Calculated properties

When thermal ALD of Ti5Si3 on Si/Ti-terminated Ti5Si3(0001) from Ti(CH3)Cl3, then SiH2I2 (doses: 10 Pa for 2 s then 100 Pa for 10 s, with 5 s purges) is calculated with a mean-field microkinetic model on rev-vdW-DF2 (worse than guessing on published processes) (remark: this model missed its lab check; growth from the precursor alone may be false; the model has no sink for the precursor's carbon, so any that stays limits growth; saturation is unsure, as dense layers rebuild the surface; no growth of Ti5Si3, with solid TiC favoured; that may be false, as this functional puts deposition too far uphill), the net Si deposition per ALD cycle at 100 °C is 0.00 atoms/nm² and the net Ti deposition per ALD cycle at 100 °C is 0.00 atoms/nm².